First-principles data

Within r²SCAN, LaY4P5 (Immm, no. 71) is found to have a mean Bader charge (La) of 1.69 e, a mean Bader charge (Y) of 1.87 e and a mean Bader charge (P) of -1.83 e.
Within r²SCAN, RbScO2 (R-3m) is found to have a mean Bader charge (Rb) of 0.81 e, a mean Bader charge (Sc) of 2.07 e and a mean Bader charge (O) of -1.44 e.
Within r²SCAN, Pd5Bi3 (Cmcm, no. 63) is found to have a mean Bader charge (Pd) of -0.30 e and a mean Bader charge (Bi) of 0.51 e.
Ca2InGaTe5 (Cmc21, no. 36) was studied in r2SCAN+rVV10, where its mean Bader charge (Ca) equals 1.50 e, its mean Bader charge (In) equals 0.90 e, its mean Bader charge (Ga) equals 0.67 e and its mean Bader charge (Te) equals -0.91 e.
Within r²SCAN, BaMg3Al2 (C2/m, no. 12) is found to have a mean Bader charge (Ba) of 1.17 e, a mean Bader charge (Mg) of 1.24 e and a mean Bader charge (Al) of -2.44 e.
CsMgGaF6 (Imma, no. 74) was studied in r²SCAN, where its mean Bader charge (Cs) equals 0.95 e, its mean Bader charge (Mg) equals 1.80 e, its mean Bader charge (Ga) equals 2.22 e and its mean Bader charge (F) equals -0.83 e.
Within r²SCAN, K5Mo4O14F (C2/c, no. 15) is found to have a mean Bader charge (K) of 0.89 e, a mean Bader charge (Mo) of 2.72 e, a mean Bader charge (O) of -1.04 e and a mean Bader charge (F) of -0.78 e.
Within r²SCAN, La4NSeS2 (P2/m, no. 10) is found to have a mean Bader charge (La) of 1.59 e, a mean Bader charge (N) of -1.89 e, a mean Bader charge (Se) of -1.44 e and a mean Bader charge (S) of -1.52 e.
Os2Ge3 (Pbcn, no. 60) was studied in r²SCAN, where its mean Bader charge (Os) equals -0.54 e and its mean Bader charge (Ge) equals 0.36 e.
Within r²SCAN, Sc3Hf2TiN6 (C2/m) is found to have a mean Bader charge (Sc) of 1.79 e, a mean Bader charge (Hf) of 2.21 e, a mean Bader charge (Ti) of 1.80 e and a mean Bader charge (N) of -1.93 e.
GeRuSe (Pmn21, no. 31) was studied in r²SCAN, where its mean Bader charge (Ge) equals 0.35 e, its mean Bader charge (Ru) equals 0.00 e and its mean Bader charge (Se) equals -0.35 e.
C11H12OS2 (P-1, no. 2) was studied in r2SCAN+rVV10, where its mean Bader charge (C) equals -0.01 e, its mean Bader charge (H) equals 0.10 e, its mean Bader charge (O) equals -1.19 e and its mean Bader charge (S) equals 0.06 e.
Hf2TiNi2Pd2As4 (Pm, no. 6) was studied in r²SCAN, where its mean Bader charge (Hf) equals 1.71 e, its mean Bader charge (Ti) equals 1.43 e, its mean Bader charge (Ni) equals -0.17 e, its mean Bader charge (Pd) equals -0.52 e and its mean Bader charge (As) equals -0.87 e.
PtSnS4 (P2/m, no. 10) was studied in r2SCAN+rVV10, where its mean Bader charge (Pt) equals 0.54 e, its mean Bader charge (Sn) equals 1.65 e and its mean Bader charge (S) equals -0.55 e.
Within r²SCAN, α-YAl3 is found to have a mean Bader charge (Y) of 1.43 e and a mean Bader charge (Al) of -0.48 e.
Within r²SCAN, Ba2LaTeO6 (C2/m) is found to have a mean Bader charge (Ba) of 1.59 e, a mean Bader charge (La) of 2.07 e, a mean Bader charge (Te) of 2.74 e and a mean Bader charge (O) of -1.33 e.
C12H8O4N2 (P-1, no. 2) was studied in r2SCAN+rVV10, where its mean Bader charge (C) equals 0.46 e, its mean Bader charge (H) equals 0.25 e, its mean Bader charge (O) equals -1.24 e and its mean Bader charge (N) equals -1.28 e.
Within r²SCAN, AgNiSe2 (P63/mmc, no. 194) is found to have a mean Bader charge (Ag) of 0.22 e, a mean Bader charge (Ni) of 0.60 e and a mean Bader charge (Se) of -0.41 e.
Within r²SCAN, K4Bi2O5 (P-1, no. 2) is found to have a mean Bader charge (K) of 0.83 e, a mean Bader charge (Bi) of 1.57 e and a mean Bader charge (O) of -1.29 e.
AgCu(NH3)4(SCN)3 (C2/m, no. 12) was studied in r2SCAN+rVV10, where its mean Bader charge (Ag) equals 0.44 e, its mean Bader charge (Cu) equals 1.10 e, its mean Bader charge (C) equals 0.53 e, its mean Bader charge (N) equals -1.26 e, its mean Bader charge (H) equals 0.43 e and its mean Bader charge (S) equals 0.18 e.
Cs3RbCu2P2 (Pm, no. 6) was studied in r2SCAN+rVV10, where its mean Bader charge (Cs) equals 0.68 e, its mean Bader charge (Rb) equals 0.73 e, its mean Bader charge (Cu) equals -0.08 e and its mean Bader charge (P) equals -1.30 e.
Within r2SCAN+rVV10, C8H15ClN4O3 (P-1, no. 2) is found to have a mean Bader charge (C) of 0.46 e, a mean Bader charge (H) of 0.34 e, a mean Bader charge (O) of -1.27 e, a mean Bader charge (N) of -1.07 e and a mean Bader charge (Cl) of -0.76 e.
C10H22O4SeSn2 (P-1, no. 2) was studied in r2SCAN+rVV10, where its mean Bader charge (Sn) equals 1.84 e, its mean Bader charge (H) equals 0.04 e, its mean Bader charge (C) equals 0.04 e, its mean Bader charge (O) equals -1.29 e and its mean Bader charge (Se) equals 0.23 e.
CuCrIrO6 (Cc, no. 9) was studied in r2SCAN+U, where its mean Bader charge (Cu) equals 1.33 e, its mean Bader charge (Cr) equals 2.08 e, its mean Bader charge (Ir) equals 2.19 e and its mean Bader charge (O) equals -0.93 e.
Within r²SCAN, Hf2Rh5Au (Pbam, no. 55) is found to have a mean Bader charge (Hf) of 1.81 e, a mean Bader charge (Rh) of -0.57 e and a mean Bader charge (Au) of -0.77 e.
BaBr2F8 (I-4, no. 82) was studied in r²SCAN, where its mean Bader charge (Ba) equals 1.79 e, its mean Bader charge (Br) equals 1.55 e and its mean Bader charge (F) equals -0.61 e.
Within r2SCAN+rVV10, In2UTe3 (C2/m, no. 12) is found to have a mean Bader charge (In) of 0.54 e, a mean Bader charge (U) of 1.68 e and a mean Bader charge (Te) of -0.92 e.
Tl3Mn2PdCl9 (P-3m1, no. 164) was studied in r2SCAN+U+rVV10, where its mean Bader charge (Tl) equals 0.81 e, its mean Bader charge (Mn) equals 1.47 e, its mean Bader charge (Pd) equals 0.85 e and its mean Bader charge (Cl) equals -0.69 e.
BaCuZn (P63/mmc, no. 194) was studied in r²SCAN, where its mean Bader charge (Ba) equals 1.15 e, its mean Bader charge (Cu) equals -0.71 e and its mean Bader charge (Zn) equals -0.44 e.
Y2Au4In3 (P-3m1) was studied in r²SCAN, where its mean Bader charge (Y) equals 1.76 e, its mean Bader charge (Au) equals -1.07 e and its mean Bader charge (In) equals 0.26 e.
Within r²SCAN, Sc6Ge2BiTe3 (C2/m, no. 12) is found to have a mean Bader charge (Sc) of 1.59 e, a mean Bader charge (Ge) of -1.99 e, a mean Bader charge (Bi) of -1.53 e and a mean Bader charge (Te) of -1.34 e.
Within r²SCAN, La4CoBi (C2/c, no. 15) is found to have a mean Bader charge (La) of 0.86 e, a mean Bader charge (Co) of -1.83 e and a mean Bader charge (Bi) of -1.61 e.